| crystal | symmetry | system | theory | remark | ν_res for phonon scattering [THz] |
|---|---|---|---|---|---|
| wurtzite BeO | P63mc | B on Be's site, charge -1, B relaxed off the site | PBEsol (partly with r2SCAN force constants) + T-matrix | not checked against measurements; the defect's scattering is probably a little low; a weak resonance can come from the cell's size | 5.1 |
| AlN (aluminium nitride) | - | lead substituting for aluminum, q = +1 | PBEsol (partly with r2SCAN force constants) + T-matrix | not checked against measurements; the defect's scattering is probably a little low; a weak resonance can come from the cell's size; from a small supercell, whose images affect the defect strongly | 2.8 |
| zinc-blende InP | F-43m | Si on In's site, charge +1 | r2SCAN + T-matrix | not checked against measurements; the defect's scattering is probably a little low; a weak resonance can come from the cell's size | 3.1 |
| diamond (carbon) | - | copper interstitial, q = +1 | PBEsol (partly with r2SCAN force constants) + T-matrix | not checked against measurements; from a small supercell, whose images affect the defect strongly; rough, as a distortion around the defect is nearly unstable | 1.8 |
| ZnInGaO4 (IGZO) | R3m | gold substituting for zinc, ordered approximant, net defect charge +1 e | r2SCAN + T-matrix | not checked against measurements; the defect's scattering is probably a little low; a weak resonance can come from the cell's size; the real, disordered material conducts heat much less well | 2.0 |
| MgO (magnesia) | - | germanium substituting for magnesium, charge state q = 0 | PBEsol (partly with r2SCAN force constants) + T-matrix | not checked against measurements | 4.6 |
| cubic boron monoarsenide | F-43m | molybdenum substituting for boron, charge state +1, 2 unpaired electrons | PBEsol (partly with r2SCAN force constants) + T-matrix | not checked against measurements; leaves out scattering by the defect's spin or reorientation; from a small supercell, whose images affect the defect strongly | 2.3 |
| zinc-blende GaAs | F-43m | Ba on Ga's site, charge -1, Ba relaxed off the site | r2SCAN + T-matrix | not checked against measurements; the defect's scattering is probably a little low; a weak resonance can come from the cell's size; rough, as an atom is too loosely held to be harmonic | 0.66 |
| Si (elemental silicon) | - | substitutional lead, charge state q = 0 | r2SCAN + T-matrix | not checked against measurements | 2.0 |
| AlSb | F-43m | interstitial H, charge -1 | PBEsol (partly with r2SCAN force constants) + T-matrix | not checked against measurements; the defect's scattering is probably a little low; a weak resonance can come from the cell's size | 2.8 |
| corundum (aluminium oxide) | - | fluorine interstitial, q = -1 | PBEsol (partly with r2SCAN force constants) + T-matrix | not checked against measurements; the defect's scattering is probably a little low; a weak resonance can come from the cell's size | 5.1 |
| beta-carborundum | - | zinc substituting for carbon, +4 charge state, Zn relaxes to an interstitial-like position next to the vacated site | HSE06 (partly with r2SCAN force constants) + T-matrix | not checked against measurements; the defect's scattering is probably a little low; a weak resonance can come from the cell's size; from a small supercell, whose images affect the defect strongly | 3.3 |
| ZnO (zinc(II) oxide) | - | bismuth substituting for zinc, q = +1 | r2SCAN + T-matrix | not checked against measurements; the defect's scattering is probably a little low; a weak resonance can come from the cell's size | 1.4 |
| InAs (indium(III) arsenide) | - | oxygen substituting for arsenic, q = +1 | HSE06 (partly with r2SCAN force constants) + T-matrix | not checked against measurements; the defect's scattering is probably a little low; a weak resonance can come from the cell's size | 0.97 |
| β-Si3N4 | P63/m | Zr on Si's site, neutral | r2SCAN + T-matrix | not checked against measurements; this method makes the pure crystal's conductivity far too high | 3.8 |
| zinc-blende aluminium phosphide | - | antimony substituting for aluminum, charge state q = 0 | HSE06 (partly with r2SCAN force constants) + T-matrix | not checked against measurements; from a small supercell, whose images affect the defect strongly; rough, as an atom is too loosely held to be harmonic; the force constants are rough | 1.3 |
| c-boron nitride | - | molybdenum substituting for boron, charge state +1, 2 unpaired electrons | PBEsol (partly with r2SCAN force constants) + T-matrix | not checked against measurements; the defect's scattering is probably a little low; a weak resonance can come from the cell's size; leaves out scattering by the defect's spin or reorientation; from a small supercell, whose images affect the defect strongly | 4.3 |
| zinc-blende Ge0.5Si0.5 | F-43m | oxygen interstitial, modeled as ordered, uncharged defect | r2SCAN + T-matrix | not checked against measurements; the real, disordered material conducts heat much less well; rough, as an atom is too loosely held to be harmonic | 1.1 |
| zinc-blende GaP | F-43m | vacancy on P's site, charge +1 | r2SCAN + T-matrix | not checked against measurements; the defect's scattering is probably a little low; a weak resonance can come from the cell's size; a lower structure may have been missed; this charge state may not be the stable one; rough, as an atom is too loosely held to be harmonic | 0.87 |